## yttrium aluminum garnet (YAG), substitutional Be on the Y site (BeY)
r2SCAN with HSE06 band edges + a polaron self-interaction correction results
remark: this method missed its lab check on levels
zero-phonon transition energy for electron capture by the q = 0 defect: 4.25 eV
lattice relaxation energy for electron capture by the 0 charge state: 1.27 eV
avg. phonon energy (e⁻ capture at q = 0): 67 meV
Huang–Rhys factor (lower bound) for electron capture in the 0 charge state: 18.9
classical electron capture barrier for charge state 0: 1.75 eV
emission bandwidth at 300 K for electron capture by a center of charge 0: 0.74 eV

## Zn-O bond cleavage in Zn(OH)(H$_{2}$O)$_{2}$-OSn(OH)$_{3}$ (a cluster model for In, Ga, Zn or Sn oxides such as IGZO or ITO) by aqueous HCl, via initial addition of the incoming ligand to the metal, 1 M etchant as a preformed complex, 3 added explicit waters
ωB97M-V/SMD//B3LYP-D4 results
remark: this method missed its lab check; the change with temperature is unreliable; the metal has fewer neighbors than in many solids, so may react far more easily than its film; the metal may hold too few waters; ωB97M-V's barriers on metals are below measured ones; forms with a further bridge, which can be much lower, were left out
effective activation Gibbs energy at 80 °C (maximum rise above the lowest preceding minimum, reactants included): 30.9 kJ/mol
log10 of the Eyring rate constant per bond (s⁻¹) at 80 °C and 1 M preassociated etchant: 8.3

## bare Ge(111), with adatoms and rest atoms (2×2), etch step ClF3(g) → ClF (near the surface, with no covalent bond to it) + 2 F (each on 1 Ge) (ClF3 breaking its Cl-F bond), simulation cell of 1.66 nm²
r2SCAN+rVV10 results
remark: not checked against measurements; no saddle was found
barrier height above the first point on the reaction path: 0.00 eV

## reaction Ir(EtCp)(chd)* + O* → Ir(chd)* + cyclo[C(CH2CH3)(O)CHCHCHCH]* on Ir(211), chd: 1,3-cyclohexadiene
harmonic transition-state theory on r2SCAN+rVV10//rev-vdW-DF2 results
remark: the same calculation in rev-vdW-DF2 missed its lab check on barriers; an adsorbate's ring lies on the surface, and has nearly left its metal; a much lower path may exist; only an estimate, as no saddle converged
common logarithm of the rate constant of the forward reaction in s⁻¹ per site, at 200 °C and unit coverages: -29.1
common logarithm of the rate constant of the forward reaction in s⁻¹ per site, at 300 °C and unit coverages: -21.8
common logarithm of the rate constant of the forward reaction in s⁻¹ per site, at 400 °C and unit coverages: -16.6

## α-quartz silica, Al-F pair (Al$_{\mathrm{Si}}$–F$_{\mathrm{i}}$), net spin moment: 1 μB for charge -1, 0 μB for charge -2
HISS results
remark: it has rearranged away from the named sites; the pair isn't bound at some charges; from an extrapolated curve; such barriers missed their lab check, and real ones can be far lower
classical barrier for hole capture at charge state -2 (configuration-coordinate diagram): 1.07 eV

## aqueous-phase deprotonation reaction [Y(C$_{2}$H$_{4}$NO$_{2}$)(H$_{2}$O)$_{6}$]²⁺ → [Y(C$_{2}$H$_{4}$NO$_{2}$)(OH)(H$_{2}$O)$_{5}$]⁺ + H⁺, ligand, in any protonation state: glycinate
ωB97M-V/SMD//B3LYP-D4 with 12 explicit outer waters plus a DLPNO-CCSD(T) correction found without them results
remark: the same calculation in ωB97M-V/SMD missed its lab check; the method's mean absolute error on like measurements is 1.9 log units
ionisation constant pKa at 25 °C: 7.8

## (La, Cl) co-doped anatase TiO$_{2}$ (1 La_Ti + 1 Cl_O in 16 f.u.), relaxed to zero stress, lowest-energy configuration sampled, SG P1, axes as in ideal anatase, a ≤ b
r2SCAN+rVV10 results
remark: this method missed its lab check; the cell is polar, so this may be a frozen ferroelectric's response
a-axis soft-mode frequency: 264 1/cm
frequency of the soft mode polarized along b: 90 1/cm
soft-mode frequency (E ∥ c): 421 1/cm
relative contribution of the soft mode to the lattice dielectric constant along a: 0.13
ratio of the soft-mode dielectric strength to the ionic permittivity along b: 0.08
soft-mode dielectric strength normalised to the sum over all polar phonons (E ∥ c): 0.09

## second transition state in the aqueous oxidation of the Ge-Ge bond of GeH(GeH3)(OH)-GeH3 (a cluster model of germanium) by H2O2 with HCl, 3 further explicit waters, etchant at 1 mol/L, its parts already together, multistep oxidation; at this point: H transfer
B3LYP-D4/C-PCM results
distance between the central Ge and the leaving Ge: 2.443 angstrom
magnitude of the imaginary frequency ν‡: 188 1/cm

## elementary step Al(CH$_{3}$)$_{2}$Cl* → Al(CH$_{3}$)$_{2}$* + Cl* on NiAl(110) (Al/Ni termination) precovered with 3.7 cyclopentadienyl (Cp) per nm², in-plane cell area 1.64 nm²
harmonic transition-state theory on RPBE//rev-vdW-DF2 results
remark: only an estimate, as no saddle converged; may be too fast, as any rise to the separated fragments isn't counted
log10 of the forward rate constant in s⁻¹ at 200 °C: 5.1
log10 of the forward rate constant in s⁻¹ at 300 °C: 6.4
log10 of the forward rate constant in s⁻¹ at 400 °C: 7.3
log10 of the reactive uptake coefficient at 300 °C, excluding site blocking by the layer: -12.2

## pristine AlN(10$\bar{1}$0), ordered monolayer of the amine C18H39N (R-NH2 → RNH2*, R = octadecyl), 4.32 molecules/nm², 2 per cell
rev-vdW-DF2 results
remark: this kind of calculation missed its lab check; such tilts were far too large; protons moved, so the layer isn't quite the equation's product
average chain tilt angle with respect to the surface normal: 43 degrees

## HZO (space group #7), La-Mg pair (LaHf–MgHf), polar o-phase, (001) planes stacked Hf/Zr/Hf/Zr, q = 0, spin state S = 1/2, local symmetry ~C1
PBEsol on HSE06 geometries results
remark: a lower, rearranged state exists
total net spin on hafnium atoms: 0.00 electrons
total net spin on lanthanum atoms: 0.00 electrons
total net spin on magnesium atoms: 0.00 electrons
total net spin on oxygen atoms: 1.02 electrons
total net spin on zirconium atoms: -0.02 electrons

## interfacial N dangling bond backed by two Al and one Ga, with F added, in Si$_{3}$N$_{4}$ on the polar faces of Al$_{0.25}$Ga$_{0.75}$N, interface 2 (Si$_{3}$N$_{4}$ on N-polar Al$_{0.25}$Ga$_{0.75}$N(000$\bar{1}$)), 1.0 Å into the Al$_{0.25}$Ga$_{0.75}$N
HSE results
remark: one site in one model; the passivant doesn't stay bonded at the defect; the defect moves or rebonds away from this site; its depth differs with its charge
spin-only total magnetic moment of the supercell, charge state -1: 1 μ_B
shortest bond length of the F atom, to Al, charge state -1: 1.749 angstrom
Q(F) from IAO analysis, charge state -1: -0.60 e
largest atomic Hirshfeld spin population, on N, charge state -1: 0.69 μ_B